| Formula | Space group | Case | Functional | E_CBM − E_CBM(GaAs) at the HSE06 level [eV] | Ev(GaAs) − Ev at the HSE06 level [eV] | Lower of the HSE06 electron and hole injection barriers from GaAs [eV] |
|---|---|---|---|---|---|---|
| YBiCl6 | R3 | (0001) surface, against: GaAs | band alignment (HSE06, as a correction to r2SCAN+rVV10) | 0.53 | 3.17 | 0.53 |
| BiCl3 | Cmcm | (010) surface, against: GaAs | band alignment (HSE06, as a correction to r2SCAN+rVV10) | -0.97 | 3.28 | -0.97 |